compound; space group; functional; remark; mixing enthalpy with respect to I4/m Ba2CaReS6 and I4/m Sr2CaReS6 [meV atom⁻¹]
BaSrCaReS6; #82; revPBE; doubtful: it includes the strain energy of another functional's geometry; -1.533